{"formula": "tetragonal SrAg2O4", "sg": "I41/a", "xc": "r2SCAN", "net magnetic moment μ [Bohr magnetons per atom]": 0.00}
{"formula": "rhombohedral Na2TiBr6", "sg": "R-3", "xc": "r2SCAN+rVV10", "net magnetic moment μ [Bohr magnetons per atom]": 0.00}
{"formula": "monoclinic RbAgCu2I4", "sg": "P2", "xc": "r2SCAN+rVV10", "volume [A^3/atom]": 34.9}
{"formula": "tetragonal Na2LiYBi2", "sg": "P-4m2", "xc": "r2SCAN+rVV10", "volume [A^3/atom]": 31.5}
{"formula": "triclinic Na4CoO4", "sg": "P-1", "xc": "r2SCAN", "maximum magnetic moment on an individual atom [Bohr magnetons]": 2.95, "Js [T]": 0.00, "energy by which FM order is favored over the best competing order [meV per magnetic atom]": -10}
{"formula": "tetragonal Sr2GdTaO6", "sg": "I4/m", "xc": "HSE06", "calculated min. direct gap [eV]": 5.28, "density [g cm⁻³]": 7.03}
{"formula": "Mn8Ir9Ga2", "sg": "P4mm", "xc": "r2SCAN", "density [g cm⁻³]": 14.23, "cohesive energy Ec [eV atom⁻¹]": 5.44, "total DOS at the Fermi energy [per eV per atom]": 0.511}
{"formula": "orthorhombic Mn3Cd3As2Te3", "sg": "Imm2", "xc": "r2SCAN+rVV10", "formation energy [eV atom⁻¹]": -0.41}
{"formula": "monoclinic MnVO4", "sg": "P2/c", "xc": "r2SCAN", "net magnetic moment μ [Bohr magnetons per atom]": 0.67}
{"formula": "tetragonal Fe3Ir3Ga2", "sg": "I-42d", "xc": "r2SCAN", "calculated electronic band gap [eV]": 0.00}
{"formula": "Cr2Ge7Se10", "sg": "Pm", "xc": "a learned potential, which relaxed it where DFT didn't", "volume after relaxation with a machine-learning potential only [A^3/atom]": 21.75, "MLFF formation energy at the MLFF-optimized geometry [eV atom⁻¹]": -0.324, "ΔE_hull from MLFF-only structural relaxation [meV/atom]": 59}
{"formula": "monoclinic Sc2(CN2)3", "sg": "C2/m", "xc": "PBE", "density [g cm⁻³]": 2.28, "ΔE vs. competing phases [meV/atom]": 7, "cohesive energy Ec [eV atom⁻¹]": 6.49}